Simulation summary

VCo3Ga4 in P4/mmm was studied in PBEsol, where its E_form equals -0.3 eV/atom. Within HSE06+D3(BJ), HfSnPtSe₆ in No. 8 is found to have an E_form of -0.8 eV/atom. SnSTe in No. 12 was studied in rev-vdW-DF2 (remark: doubtful: it includes the strain energy of another functional's geometry), where its E_form equals -0.2 eV/atom. Within r2SCAN, BeCdSe₂ in No. 26 is found to have an E_form of -0.8 eV/atom. Within MS2, BeZn2CdSeTe3 in Pm (remark: doubtful: it includes the strain energy of another functional's geometry) is found to have an E_form of -0.4 eV/atom. Within RPA@r2SCAN, RbKS in No. 216 (remark: doubtful: it includes the strain energy of another functional's geometry) is found to have an E_form of -1.3 eV/atom. Within LDA, ordered In₀.₇₅Al₀.₂₅Sb₀.₂₅P₀.₂₅As₀.₅ in No. 8 (remark: doubtful: it includes the strain energy of another functional's geometry) is found to have an E_form of -0.2 eV/atom. Within PBEsol, Fr₂SnCl₄ in No. 139 is found to have an E_form of -1.6 eV/atom. RbCdYBr6 in P312 was studied in r2SCAN-L, where its E_form equals -1.8 eV/atom. titanium aluminide in No. 11 was studied in LDA (remark: doubtful: it includes the strain energy of another functional's geometry), where its E_form equals -0.4 eV/atom. In experiments on TiAl (L10 (γ), P4/mmm), the formation enthalpy is -75.3 kJ/mol (298 K). Within MACE-MPA-0 (machine-learned potential), BaPtSnGe2 in I4mm is found to have an E_form of -0.6 eV/atom. ordered Mg₀.₅Cd₀.₂₅Zn₀.₂₅Te in No. 160 was studied in PBEsol, where its E_form equals -0.5 eV/atom. Pb6S3Se2Te in P3m1 was studied in r2SCAN+rVV10, where its E_form equals -0.5 eV/atom. Within PBEsol, Zr₃TaCN₃ in No. 38 is found to have an E_form of -1.5 eV/atom. ordered Mg₀.₂₅Zn₀.₇₅S₀.₇₅Te₀.₂₅ in No. 156 was studied in PBEsol, where its E_form equals -0.7 eV/atom. LaGaSe₂ in No. 6 was studied in PBEsol, where its E_form equals -1.4 eV/atom.